First-principles data

1. HfZrO4 in Pc, Sc on Hf's site next to Y on Zr's site, an ordered alloy, in its lowest form at each charge: HSE (remark: the pair may not be bound; not checked against measurements) Ω_rel for q = -2 with E_F at the valence-band maximum 7.9 Å^3, defect relaxation volume in charge state -2 at E_F = E_CBM 4.4 Å^3, ∂E^f/∂ε_biax, (001) plane, tensile ε > 0, q = -2, E_F = VBM -125 meV/%, formation energy change per unit tensile strain under [100] uniaxial stress, q = -2, E_F at the valence band maximum 13 meV/%
2. monoclinic HfO2 in P21/c, interstitial W, in its lowest form at each charge: HSE (remark: not checked against measurements) Ω_rel for q = +1 with E_F at the valence-band maximum 15.9 Å^3, defect relaxation volume in charge state +1 at E_F = E_CBM 16.0 Å^3
3. zinc-blende GaAs in F-43m, Ta on Ga's site, in its lowest form at each charge: r²SCAN Ω_rel for q = +1 with E_F at the valence-band maximum 9.3 Å^3, defect relaxation volume in charge state +1 at E_F = E_CBM 27.0 Å^3, (dE_f/dε_∥)_min over orientations, (001) biaxial strain, tension positive, q = +1, E_F = E_VBM -54 meV/%, max. slope of formation energy vs. (001) biaxial tensile strain across orientational variants of the defect, q = +1, E_F = VBM -36 meV/%, rate of change of the formation energy with uniaxial-stress tensile strain along [110], q = +1, Fermi energy at the valence band edge, lowest value over orientations -26 meV/%, max ∂E_form/∂ε for [110] uniaxial stress, tension positive, maximum taken over orientations, charge state q = +1, ε_F = VBM -18 meV/%
4. sapphire (alumina), Pb atom occupying an Al lattice site (PbAl), in its lowest form at each charge: r²SCAN (remark: not checked against measurements) Ω_rel for q = +1 with E_F at the valence-band maximum 13.0 Å^3, defect relaxation volume in charge state +1 at E_F = E_CBM 21.0 Å^3, ∂E^f/∂ε_biax, (001) plane, tensile ε > 0, q = +1, E_F = VBM -286 meV/%, formation energy change per unit tensile strain under [100] uniaxial stress, q = +1, E_F at the valence band maximum -101 meV/%
5. hexagonal La2O3 in P-3m1, F on O's site next to Y on La's site, in its lowest form at each charge: HSE (remark: not checked against measurements) Ω_rel for q = -1 with E_F at the valence-band maximum 6.7 Å^3, defect relaxation volume in charge state -1 at E_F = E_CBM 5.8 Å^3, ∂E^f/∂ε_biax, (001) plane, tensile ε > 0, q = -1, E_F = VBM -99 meV/%, rate of change of the formation energy with uniaxial-stress tensile strain along [100], q = -1, Fermi energy at the valence band edge, lowest value over orientations -32 meV/%, max ∂E_form/∂ε for [100] uniaxial stress, tension positive, maximum taken over orientations, charge state q = -1, ε_F = VBM 4 meV/%
6. zinc-blende InP in F-43m, Ni on In's site, in its lowest form at each charge: r²SCAN V_rel (q = 0) -20.5 Å^3, dE_f/dε for biaxial strain in the (001) plane, tension positive, q = 0 79 meV/%, strain coefficient of the formation energy for uniaxial stress along [110], tension positive, charge state q = 0 39 meV/%
7. 4H-silicon carbide, F–Ga defect pair (F_i–Ga_Si), in its lowest form at each charge: r²SCAN (remark: the pair may not be bound; not checked against measurements) Ω_rel for q = -2 with E_F at the valence-band maximum 13.6 Å^3, defect relaxation volume in charge state -2 at E_F = E_CBM 12.8 Å^3, ∂E^f/∂ε_biax, (001) plane, tensile ε > 0, q = -2, E_F = VBM -284 meV/%, rate of change of the formation energy with uniaxial-stress tensile strain along [100], q = -2, Fermi energy at the valence band edge, lowest value over orientations -124 meV/%, max ∂E_form/∂ε for [100] uniaxial stress, tension positive, maximum taken over orientations, charge state q = -2, ε_F = VBM -109 meV/%
8. rhombohedral perovskite lanthanum aluminate, H–Si defect pair (H_i–Si_Al), in its lowest form at each charge: DD-r²SCAN (remark: rough, as the host's stress is far from linear; not checked against measurements) V_rel (q = 0) 3.4 Å^3, dE_f/dε for biaxial strain in the (001) plane, tension positive, q = 0 -114 meV/%, strain sensitivity of the defect formation energy under [100] uniaxial tensile stress, signed minimum over orientations (q = 0) -216 meV/%, strain derivative of the defect formation energy for uniaxial stress along [100] (tensile strain positive), charge state 0, maximum over defect orientations 93 meV/%
9. wurtzite aluminum nitride, H–Be defect pair (H_i–Be_Al), in its lowest form at each charge: DD-r²SCAN (remark: the pair may not be bound; not checked against measurements) Ω_rel for q = -2 with E_F at the valence-band maximum 0.9 Å^3, defect relaxation volume in charge state -2 at E_F = E_CBM -13.1 Å^3, ∂E^f/∂ε_biax, (001) plane, tensile ε > 0, q = -2, E_F = VBM -179 meV/%, rate of change of the formation energy with uniaxial-stress tensile strain along [100], q = -2, Fermi energy at the valence band edge, lowest value over orientations -66 meV/%, max ∂E_form/∂ε for [100] uniaxial stress, tension positive, maximum taken over orientations, charge state q = -2, ε_F = VBM -62 meV/%
10. c-boron arsenide, Fe atom occupying a B lattice site (FeB), in its lowest form at each charge: DD-r²SCAN (remark: the spin is unsure; not checked against measurements) V_rel (q = 0) 15.5 Å^3, dE_f/dε for biaxial strain in the (001) plane, tension positive, q = 0 -216 meV/%, strain coefficient of the formation energy for uniaxial stress along [110], tension positive, charge state q = 0 -106 meV/%
11. quartz (silica) in #154, N–C defect pair (NO–CO), in its lowest form at each charge: DD-r²SCAN (remark: depends on the cell's size; not checked against measurements) Ω_rel for q = +1 with E_F at the valence-band maximum -24.9 Å^3, defect relaxation volume in charge state +1 at E_F = E_CBM -4.2 Å^3, ∂E^f/∂ε_biax, (001) plane, tensile ε > 0, q = +1, E_F = VBM 131 meV/%, rate of change of the formation energy with uniaxial-stress tensile strain along [100], q = +1, Fermi energy at the valence band edge, lowest value over orientations -17 meV/%, max ∂E_form/∂ε for [100] uniaxial stress, tension positive, maximum taken over orientations, charge state q = +1, ε_F = VBM 135 meV/%
12. B1 magnesium oxide, N–Li defect pair (NO–LiMg), in its lowest form at each charge: HSE (remark: not checked against measurements) Ω_rel for q = -1 with E_F at the valence-band maximum 3.4 Å^3, defect relaxation volume in charge state -1 at E_F = E_CBM -7.0 Å^3
13. hexagonal gallium nitride, Si–Mn defect pair (SiGa–MnGa), in its lowest form at each charge: r²SCAN (remark: the pair may not be bound; not checked against measurements) Ω_rel for q = +2 with E_F at the valence-band maximum -4.2 Å^3, defect relaxation volume in charge state +2 at E_F = E_CBM 7.3 Å^3, ∂E^f/∂ε_biax, (001) plane, tensile ε > 0, q = +2, E_F = VBM -21 meV/%, rate of change of the formation energy with uniaxial-stress tensile strain along [100], q = +2, Fermi energy at the valence band edge, lowest value over orientations -49 meV/%, max ∂E_form/∂ε for [100] uniaxial stress, tension positive, maximum taken over orientations, charge state q = +2, ε_F = VBM 22 meV/%
14. C-type scandium oxide, vacancy–Al defect pair (VO–AlSc), in its lowest form at each charge: HSE (remark: not checked against measurements) Ω_rel for q = +1 with E_F at the valence-band maximum -7.1 Å^3, defect relaxation volume in charge state +1 at E_F = E_CBM -5.8 Å^3
15. monoclinic zirconia in #14, Sc–N defect pair (ScZr–NO), in its lowest form at each charge: r²SCAN (remark: the pair may not be bound; not checked against measurements) Ω_rel for q = -2 with E_F at the valence-band maximum 5.0 Å^3, defect relaxation volume in charge state -2 at E_F = E_CBM 4.7 Å^3, ∂E^f/∂ε_biax, (001) plane, tensile ε > 0, q = -2, E_F = VBM -91 meV/%, formation energy change per unit tensile strain under [100] uniaxial stress, q = -2, E_F at the valence band maximum -102 meV/%
16. diamond-cubic germanium, Sb–B defect pair (SbGe–BGe), in its lowest form at each charge: HSE V_rel (q = 0) -11.8 Å^3, dE_f/dε for biaxial strain in the (001) plane, tension positive, q = 0 69 meV/%, strain sensitivity of the defect formation energy under [110] uniaxial tensile stress, signed minimum over orientations (q = 0) 30 meV/%, strain derivative of the defect formation energy for uniaxial stress along [110] (tensile strain positive), charge state 0, maximum over defect orientations 38 meV/%
17. diamond cubic silicon, Bi–vacancy pair (E center) (VSi–BiSi), in its lowest form at each charge: DD-r²SCAN (remark: the spin is unsure) Ω_rel for q = -1 with E_F at the valence-band maximum -1.0 Å^3, defect relaxation volume in charge state -1 at E_F = E_CBM 1.7 Å^3, ∂E^f/∂ε_biax, (001) plane, tensile ε > 0, q = -1, E_F = VBM 8 meV/%, rate of change of the formation energy with uniaxial-stress tensile strain along [110], q = -1, Fermi energy at the valence band edge, lowest value over orientations 1 meV/%, max ∂E_form/∂ε for [110] uniaxial stress, tension positive, maximum taken over orientations, charge state q = -1, ε_F = VBM 7 meV/%
18. bixbyite indium oxide, vacancy–Ga defect pair (VIn–GaIn), in its lowest form at each charge: r²SCAN (remark: not checked against measurements) Ω_rel for q = -3 with E_F at the valence-band maximum 0.2 Å^3, defect relaxation volume in charge state -3 at E_F = E_CBM -16.1 Å^3, (dE_f/dε_∥)_min over orientations, (001) biaxial strain, tension positive, q = -3, E_F = E_VBM -17 meV/%, max. slope of formation energy vs. (001) biaxial tensile strain across orientational variants of the defect, q = -3, E_F = VBM 8 meV/%, rate of change of the formation energy with uniaxial-stress tensile strain along [110], q = -3, Fermi energy at the valence band edge, lowest value over orientations -45 meV/%, max ∂E_form/∂ε for [110] uniaxial stress, tension positive, maximum taken over orientations, charge state q = -3, ε_F = VBM 33 meV/%
19. monoclinic gallium oxide, Ge–C defect pair (GeGa–CO), in its lowest form at each charge: r²SCAN (remark: not checked against measurements) Ω_rel for q = +1 with E_F at the valence-band maximum 4.0 Å^3, defect relaxation volume in charge state +1 at E_F = E_CBM 11.3 Å^3, ∂E^f/∂ε_biax, (001) plane, tensile ε > 0, q = +1, E_F = VBM -224 meV/%, formation energy change per unit tensile strain under [100] uniaxial stress, q = +1, E_F at the valence band maximum -94 meV/%
20. α-quartz GeO2 in P3121, Al on Ge's site next to P on Ge's site, in its lowest form at each charge: r²SCAN (remark: not checked against measurements) V_rel (q = 0) -4.5 Å^3, dE_f/dε for biaxial strain in the (001) plane, tension positive, q = 0 4 meV/%, strain sensitivity of the defect formation energy under [100] uniaxial tensile stress, signed minimum over orientations (q = 0) -15 meV/%, strain derivative of the defect formation energy for uniaxial stress along [100] (tensile strain positive), charge state 0, maximum over defect orientations 18 meV/%
21. BN in F-43m, Y on B's site next to a vacancy of B, in the lowest form on its migration path: GGA-PBEsol (remark: not checked against measurements) Ω_rel for q = -3 with E_F at the valence-band maximum 19.6 Å^3, defect relaxation volume in charge state -3 at E_F = E_CBM 18.3 Å^3
22. LaSi2 in I41/amd, interstitial N next to a vacancy of La: r²SCAN relaxation volume in a 216-site supercell 5.5 Å^3, separation between the defect atom and its nearest Si neighbour 1.74 Å, N–vacancy-centre distance 3.55 Å, Bader charge of the N defect atom -2.25 e
23. rhodium silicide (RhSi) in #62, one He atom captured by the Si monovacancy, He next to 4 Rh: r²SCAN (remark: rough, from a coarse k-mesh) trace of the relaxation volume tensor 0.0 Å^3
24. CuAu-I ordered InGaAs2 in P-4m2, S on As's site next to a vacancy of Ga, an ordered alloy, in its lowest form at each charge: HSEsol (remark: not checked against measurements) Ω_rel for q = -1 with E_F at the valence-band maximum -17.0 Å^3, defect relaxation volume in charge state -1 at E_F = E_CBM -32.3 Å^3, ∂E^f/∂ε_biax, (001) plane, tensile ε > 0, q = -1, E_F = VBM 58 meV/%, minimum strain derivative of the defect formation energy over orientations, uniaxial tension along [100] of the tetragonal cell, charge state -1, Fermi level at the VBM 22 meV/%, maximum strain derivative of the defect formation energy over orientations, uniaxial tension along [100] of the tetragonal cell, charge state -1, Fermi level at the VBM 35 meV/%